At the LAK on r2SCAN geometries level, an O atom (bonded to 3 Zn; to 4 Zn without the defect; 3.20 Å from the defect) at an O vacancy holding one H (charge +1; as H on metal; the missing O was bonded to 4 Zn; nearest metals Zn at 1.9 Å, Zn at 2.0 Å, Zn at 2.1 Å, Zn at 2.1 Å and Zn at 3.5 Å) in amorphous indium zinc oxide with an atomic In:Zn ratio of 1:5 (remark: such values missed their lab check; a learned potential made the glass) shows a ¹⁷O quadrupole coupling constant (C_Q) of 4.18 MHz. At the optB86b-vdW on r2SCAN geometries level, Fe diffusion via vacancies in AuAl2 [Fm-3m] (on the Al sublattice, in a pair with one Al vacancy) (remark: the same calculation in r2SCAN missed its lab check; a lower path may be missing) shows a Q at fixed vacancy concentration of 0.78 eV. According to DD-PBE0 on HSE06 geometries, substitutional vanadium on the Si site in 4H-SiC (4H polytype, charge -1, spin 1, on the quasi-cubic site of Si, about C3v symmetry, nucleus: Si with 4 C at 1.85 to 1.91 Å, 3.05 Å from the atom with the most spin, mean of 3 alike) has a net spin within the atom's Voronoi cell of 0.008 electrons. According to rev-vdW-DF2, Nb in place of one Mo atom 2.3 Å below the stepped Mo(321) surface (remark: this method missed its lab check on pure metals) has a substitution energy of Nb for Mo relative to bulk Nb and bulk Mo of -0.38 eV and an E_seg (vs. equivalent site 4.0 Å deep, negative when this site is preferred) of -0.01 eV. At the PBEsol at r2SCAN's lattice level, a defect pair of substitutional S on the O site and a Zn monovacancy in wurtzite ZnO [P63mc] (charge state 0, Cs symmetry) shows a S-O bond distance at the defect site of 1.758 Å. At the LAK on r2SCAN geometries level, a Zn atom (bonded to 4 O; 3.43 Å from the defect) at interstitial H (charge -1; as H on metal; nearest metals Zn at 1.6 Å, Zn at 1.6 Å, Zn at 2.8 Å, Zn at 2.9 Å and Zn at 3.2 Å) in amorphous gallium zinc oxide with an atomic Ga:Zn ratio of 1:5 (remark: such values missed their lab check; a learned potential made the glass; usually not the lowest form at this charge; includes a lasting rearrangement of the glass) shows a ⁶⁷Zn quadrupolar coupling constant C_Q of 24.9 MHz. According to PBEsol ΔSCF on HSE06 geometries, an O atom (bonded to 1 Si at 1.69 Å and 2 Hf at 1.99 to 2.32 Å; 2.0 Å from the defect's centre; 0.3 Å into the amorphous SiO2 from the SiO2/HfO2 interface nearest the channel's upper face) at an O vacancy (charge 0; 0.5 Å into the amorphous SiO2 from the SiO2/HfO2 interface nearest the channel's upper face) in a stack of HfO2 on Si(001) with an interfacial SiO2 layer (remark: atoms' shifts narrowly missed their lab check; one small model of the interface; a final state kept from drawing electrons into an empty level) has a ΔE_B(O 1s) relative to the average inside the defect-free amorphous SiO2 on the upper channel surface of 0.22 eV, an initial-state part of the O 1s shift relative to the mean line inside the amorphous SiO2 on the channel's upper face without the defect of 1.00 eV and a screening contribution to the O 1s CLS vs. the mean line in defect-free amorphous SiO2 on the upper face of the channel of -0.78 eV. At the rev-vdW-DF2 on r2SCAN+rVV10 geometries level, one Ne atom in amorphous InGaZnO4 (at one cell's bottleneck, in a ring of 1 Ga, 1 In, 2 Zn and 4 O atoms, centred 1.48 Å from the nearest atom of the undisturbed glass, closest contact Ne to O 2.21 Å) (remark: not checked against measurements; a learned potential made the glass; bonds of the glass change) shows an activation energy of permeability (peak of the lowest-barrier path across the glass, gas-phase reference) of 2.61 eV and a diffusion barrier (highest point on the lowest-barrier path through the glass, relative to the lowest-energy site) of 2.39 eV. According to hybrid DFT (HSE06), substitutional La on the Al site in ordered AlSb0.75As0.25 [P-43m] (ordered phase of the alloy) has a stable dopant charge state q (the only one) of 0.00 e. According to HSE06-D3(BJ)//r2SCAN+rVV10, the reaction SiHCl3(g) + H* → SiHCl2* + HCl(g) (exchange with a surface group; the two bonds swap partners) at a surface Ge atom on (2×1) phase of H-covered Ge(001) (A = 2.56 nm² per surface cell) (remark: not checked against measurements) has an adsorption energy before reaction, E(adsorbed) − E(separated) of -0.47 eV, an energy change on going from the separated reactants to the separated products of 0.19 eV, an E_rxn with the gaseous product still adsorbed, relative to the separated reactants of -0.05 eV and an energy needed to release the adsorbed product into the gas phase of 0.24 eV. At the BEEF-vdW on rev-vdW-DF2 geometries level, an ordered monolayer of the amine C4H11N (R-NH2 → RNH2*, R = butyl) on bare RuAl(110) (3.19 molecules per nm², 2 per cell) (remark: not checked against measurements; r2SCAN+rVV10's magnetism here may be an artefact) shows a SAM formation energy per molecule vs the unfunctionalized surface and gas-phase precursor (negative if exothermic) of -0.97 eV and a work function of the bare surface of 4.91 eV. At the ωB97M-V/C-PCM//B3LYP-D4 level, the aqueous cleavage of the Si-O bond of Si(OH)3-OSi(CH3)3 (a cluster model of a silylated oxide or low-k film) by HF with H3O⁺ (microsolvated by 3 additional H2O, c(preassociated etchant) = 1 mol/L, associative path) (remark: this method missed its lab check) shows a Gibbs energy ΔG at 25 °C of the third intermediate (an adduct) referenced to infinitely separated reactants of 30.5 kJ/mol, a ΔG(TS4) vs. separated reactants (Si–O cleavage, 25 °C) of 37.0 kJ/mol and a ΔG of the product complex vs. separated reactants (25 °C) of 15.6 kJ/mol.